Simulation summary

Ca-doped polar orthorhombic (Pca2_1) ZrO<sub>2</sub> with Ca on 3.12% of cation sites, compensating vacancies on 1.56% and uncompensated vacancies on 1.56% of the O sites, zero stress, one Zr<sub>31</sub>CaO<sub>62</sub> SQS supercell, coherent switching path through the t-phase by r2SCAN+rVV10 -> transition-state cell volume normalized per cation site 34.04 Å³, calculated band gap (at the transition state) 1.61 eV
polar orthorhombic (Pca21) ZrO2 with Ge on 6.25% of the cation sites, (111) film at +2% biaxial strain, one quasi-random Zr30Ge2O64 cell, uniform polarization reversal with the polar and spacer layers swapping roles by r2SCAN+rVV10 (remark: the polar phase is strongly distorted) -> transition-state cell volume normalized per cation site 34.35 Å³, calculated band gap (at the transition state) 4.52 eV
Sr-doped antipolar orthorhombic Pbca ZrO<sub>2</sub> with 3.12% Sr on the cation sites and 1.56% charge-compensating O vacancies on the O sites, lattice-matched to the polar phase's (001) plane under 0% biaxial strain, own minimum-energy orientation, cation disorder from a single Zr<sub>31</sub>SrO<sub>63</sub> SQS by r2SCAN+rVV10 -> V per cation 34.10 Å³, mean in-plane stress (tensile positive) 1.5 GPa
Ba-doped tetragonal (P42/nmc) ZrO<sub>2</sub> with Ba on 3.12% of cation sites and compensating vacancies on 1.56% of O sites, lattice-matched to the polar phase's (001) plane under +1% biaxial strain, own minimum-energy orientation, cation disorder from a single Zr<sub>31</sub>BaO<sub>63</sub> SQS by r2SCAN+rVV10 (remark: the tetragonal cell is distorted, and is tetragonal only on average) -> V per cation 34.79 Å³, mean in-plane stress (tensile positive) 2.9 GPa
polar orthorhombic (Pca21) ZrO2 with Ce on 18.8% of the cation sites, stress-free, one quasi-random Zr26Ce6O64 cell, uniform polarization reversal through the tetragonal structure by r2SCAN+rVV10 -> transition-state cell volume normalized per cation site 35.26 Å³, calculated band gap (at the transition state) 2.36 eV
Sc-doped polar orthorhombic (Pca2_1) ZrO<sub>2</sub> with Sc on 6.25% of cation sites, compensating vacancies on 1.56% and uncompensated vacancies on 1.56% of the O sites, zero stress, single Zr<sub>30</sub>Sc<sub>2</sub>O<sub>62</sub> SQS, homogeneous polarization switching via Pbcm, O ions crossing the cation planes by r2SCAN+rVV10 -> transition-state cell volume normalized per cation site 32.94 Å³, calculated band gap (at the transition state) 1.28 eV
gadolinium-doped ZrO<sub>2</sub> in the polar Pca2_1 phase, Gd on 6.25% of cation sites with compensating V_O on 1.56% of O sites, (001) film, -2% epitaxial strain, one Zr<sub>30</sub>Gd<sub>2</sub>O<sub>63</sub> SQS supercell by r2SCAN+rVV10 -> V per cation 33.49 Å³, average polar anion displacement relative to the fluorite structure 0.264 angstrom, mean in-plane stress (tensile positive) -9.2 GPa
polar Pca2₁ ZrO<sub>2</sub> with cation-site fractions of 12.5% Y and 12.5% Nb, zero external stress, single Zr<sub>24</sub>Y<sub>4</sub>Nb<sub>4</sub>O<sub>64</sub> SQS cell, lowest-lying free (unconstrained) switching path found, 32-f.u. cell by r2SCAN+rVV10 -> transition-state cell volume normalized per cation site 34.45 Å³, calculated band gap (at the transition state) 3.66 eV
magnesium-doped HfO<sub>2</sub> in the polar Pca2_1 phase, Mg on 3.12% of cation sites with compensating V_O on 1.56% of O sites, stress-free, one SQS (Hf<sub>31</sub>MgO<sub>63</sub>), homogeneous switching, polar layers become spacers and spacers become polar by r2SCAN+rVV10 (remark: another path to the same state is lower) -> transition-state cell volume normalized per cation site 35.16 Å³, calculated band gap (at the transition state) 4.30 eV
lanthanum-doped Hf<sub>0.5</sub>Zr<sub>0.5</sub>O<sub>2</sub> in the polar Pca2_1 phase, La on 6.25% of cation sites with compensating V_O on 1.56% of O sites, ε = +1% (biaxial), (001) film, Hf<sub>15</sub>Zr<sub>15</sub>La<sub>2</sub>O<sub>63</sub> SQS supercell, uniform P reversal along the tetragonal-mediated path by r2SCAN+rVV10 (remark: the tetragonal structure is no minimum here, so the path may pass by others) -> transition-state cell volume normalized per cation site 34.69 Å³, calculated band gap (at the transition state) 3.92 eV
polar orthorhombic (Pca21) HfO2 with Sc on 3.12% of the cation sites and Nb on 3.12% of the cation sites, stress-free, one quasi-random Hf30ScNbO64 cell, uniform polarization reversal through the tetragonal structure by r2SCAN+rVV10 -> transition-state cell volume normalized per cation site 33.13 Å³, calculated band gap (at the transition state) 3.81 eV
polar orthorhombic (Pca21) Hf0.5Zr0.5O2 with La on 12.5% of the cation sites and Ta on 12.5% of the cation sites, stress-free, one quasi-random Hf12Zr12La4Ta4O64 cell by r2SCAN+rVV10 (remark: the polar phase is strongly distorted) -> V per cation 35.33 Å³, average polar anion displacement relative to the fluorite structure 0.171 angstrom
HfO<sub>2</sub> (Pbcn, SG 60), pinned to the (101) surface mesh of the polar phase at +1% biaxial strain, own lowest-energy film orientation by r2SCAN+rVV10 -> V per cation 35.83 Å³, mean in-plane stress (tensile positive) 3.4 GPa
polar orthorhombic (Pca21) Hf0.5Zr0.5O2 with Ge on 6.25% of the cation sites, clamped to the polar phase's (001) plane at -1% biaxial strain, in its own lowest orientation, one quasi-random Hf15Zr15Ge2O64 cell by r2SCAN+rVV10 -> V per cation 32.97 Å³, mean in-plane stress (tensile positive) -4.3 GPa
zinc blende Al0.83Sc0.17N with In on 2.08% of the cation sites, stress-free, one quasi-random Al39Sc8InN48 cell by r2SCAN+rVV10 -> V per cation 22.19 Å³
gallium-doped Hf<sub>0.5</sub>Zr<sub>0.5</sub>O<sub>2</sub> in the polar Pca2_1 phase, Ga on 6.25% of cation sites with compensating V_O on 1.56% of O sites, lattice-matched to the polar phase's (001) plane under +1% biaxial strain, own minimum-energy orientation, cation disorder from a single Hf<sub>15</sub>Zr<sub>15</sub>Ga<sub>2</sub>O<sub>63</sub> SQS by r2SCAN+rVV10 -> V per cation 33.64 Å³, mean in-plane stress (tensile positive) 2.3 GPa